DFT results

## a-InGaO (In:Ga = 1:5), Ga atom (bonded to 4 O; 3.59 Å from the defect) at interstitial H (charge +1; as a hydroxyl; nearest metals Ga at 2.3 Å, Ga at 2.5 Å, Ga at 2.5 Å, Ga at 2.7 Å and Ga at 3.2 Å)
DFT-r2SCAN results
remark: such values missed their lab check; a learned potential made the glass
quadrupole coupling C_Q of ⁷¹Ga: 23.0 MHz
field-gradient asymmetry η: 0.57

## amorphous In-Ga-Zn oxide (In:Ga:Zn = 3:2:1), Ga atom (neighbours O at 1.82, 1.83 and 1.88 Å; H at 1.67 Å; nearest metal Ga at 2.78 Å; 1.67 Å from the defect) at an O vacancy holding one H (charge -1; as H on metal; the missing O was bonded to 2 In and 2 Ga; nearest metals Ga at 1.7 Å, Ga at 1.9 Å, In at 2.9 Å, In at 3.4 Å and In at 3.4 Å)
DFT-r2SCAN results
remark: such values missed their lab check; a learned potential made the glass; it may ionize in a larger cell; metals trap two of the electrons, and in HSE06 such forms are almost never as stable as charge +1; includes a lasting rearrangement of the glass
quadrupole coupling C_Q of ⁷¹Ga: -23.3 MHz
field-gradient asymmetry η: 0.60

## amorphous In-Ga-Zn-O (In:Ga:Zn = 1:3:6), Ga atom (bonded to 4 O; 2.96 Å from the defect) at an O vacancy (charge +2; the missing O was bonded to 1 Ga and 2 Zn; nearest metals Zn at 2.3 Å, Zn at 2.4 Å, Zn at 2.9 Å, Ga at 3.0 Å and Ga at 3.1 Å)
HSE06 on r²SCAN geometries results
remark: such values missed their lab check; a learned potential made the glass; includes a lasting rearrangement of the glass
quadrupole coupling C_Q of ⁷¹Ga: 9.1 MHz

## a-GaZnO (Ga:Zn = 2:1), Ga atom (bonded to 4 O; 2.80 Å from the defect) at interstitial H (charge +1; as a hydroxyl; nearest metals Zn at 2.4 Å, Ga at 2.5 Å, Ga at 2.8 Å, Ga at 2.8 Å and Ga at 2.9 Å)
HSE06 on r²SCAN geometries results
remark: such values missed their lab check; a learned potential made the glass; includes a lasting rearrangement of the glass
quadrupole coupling C_Q of ⁷¹Ga: 18.2 MHz